Task: estimate the r2SCAN result for the (100) surface of In2GaSb3 (space group Imm2) (6.8 Å film).
Answer: surface energy per unit area 0.49 J/m2

Task: estimate the PBEsol result for a (11-20) slab of CuPt-ordered Ga2PAs (5.9 Å slab).
Answer: surface energy per unit area 0.81 J/m2

Q: What does PBE give for a (010) slab of Al6AsP2Sb3 (space group No. 8) (18.6 Å slab) (remark: doubtful: it includes the strain energy of another functional's geometry)?
A: The surface energy per unit area is 0.56 J/m2.

Task: estimate the PET-OMAD-S (machine-learned potential) result for a (110) slab of SnPd2Li (space group No. 225) (9.0 Å slab).
Answer: surface energy per unit area 0.95 J/m2

Q: What does PBEsol give for a (010) slab of AlMo3 (space group No. 71) (6.6 Å slab)?
A: The surface energy per unit area is 2.70 J/m2.

Task: estimate the PET-OMat-S (machine-learned potential) result for a (10-10) slab of CSi2 (space group No. 164) (5.5 Å slab).
Answer: surface energy per unit area 1.36 J/m2

Q: What does MACE-MPA-0 (machine-learned potential) give for the (010) surface of TiNbO4 (space group Cmmm) (10.0 Å film)?
A: The surface energy per unit area is 0.54 J/m2.

Q: What does PBEsol give for a (11-20) slab of Ga2NAs (space group No. 156) (7.2 Å slab)?
A: The surface energy per unit area is 0.18 J/m2.

Task: estimate the LDA result for a (111) slab of In3Lu (space group No. 221) (7.7 Å slab).
Answer: surface energy per unit area 0.93 J/m2

Task: estimate the PBE result for a (11-20) slab of NbTaN2 (space group No. 187) (7.4 Å slab).
Answer: surface energy per unit area 2.50 J/m2

Q: What does r2SCAN give for a (11-20) slab of NiCo (space group No. 187) (7.3 Å slab) (remark: doubtful: it includes the strain energy of another functional's geometry)?
A: The surface energy per unit area is 2.59 J/m2.

Task: estimate the SevenNet-l3i5 (machine-learned potential) result for a (001) slab of TiZrO4 (space group No. 13) (7.6 Å slab).
Answer: surface energy per unit area 0.93 J/m2